Computed values

crystal; symmetry; method; V/N [Å³/atom]
SiTa; P213, no. 198; DFT-PBEsol; 15.6